Computed values

bismuth gallium rhodium sulfide (BiGaRh2S6) (space group #11) was studied in r2SCAN, where its elastic tensor component C44 equals 39.3 GPa, its elastic tensor component C55 equals 18.6 GPa, its elastic tensor component C66 equals 35.7 GPa, its elastic tensor component C15 equals -0.7 GPa, its elastic tensor component C25 equals -3.9 GPa and its elastic tensor component C35 equals -11.3 GPa.